α-cristobalite SiO₂(101) surface with 4.9 single silanol groups per nm², band of the umbrella of CH3 bonded to Si (3 modes per cell) at the reacting site before the step O-SiMe3* + Si2Cl6 → O-Si(SiCl3)Cl2* + SiMe3Cl (earlier: SiMe3(NMe2) binds at O-H and loses NMe2 as HNMe2; SiCl3 = trichlorosilyl), cell area 1.6 nm² by DFT-PBEsol (remark: not checked against measurements) => IIR per cell (E ⊥ surface) 21 km/mol